Computed values

HSE06 on r2SCAN geometries predicts that a Zn atom (bonded to 3 O and 1 H; to 3 O without the defect; 1.75 Å from the defect) at interstitial H (charge -1; as H on metal; nearest metals Zn at 1.7 Å, Zn at 1.8 Å, Ga at 3.3 Å, In at 3.5 Å and In at 3.6 Å) in reduced-density amorphous InGaZnO4 (ρ = 5.24 g cm⁻³) (remark: such values missed their lab check; a learned potential made the glass; usually not the lowest form at this charge; includes a lasting rearrangement of the glass) has a C_Q (e²qQ/h) of ⁶⁷Zn of 17.5 MHz.